Computed values

- Al(N(CH3)2)2Cp adsorbed on Al/Sc-terminated Al3Sc(111): RPBE//rev-vdW-DF2 (remark: the same calculation in rev-vdW-DF2 missed its lab check) formation energy relative to gas-phase Al(N(CH3)2)2Cp -0.14 eV, formation energy taking Al(s), CH4(g), NH3(g) and H2(g) as the reference states 10.82 eV
- SiH2I adsorbed on Ni/Si-terminated NiSi(111) precovered with 1.9 (Cp) per nm², 1.54 nm² cell: r2SCAN+rVV10//rev-vdW-DF2 (remark: the same calculation in rev-vdW-DF2 missed its lab check on clean surfaces) formation energy referenced to gas-phase SiH4, HI and H2 -2.03 eV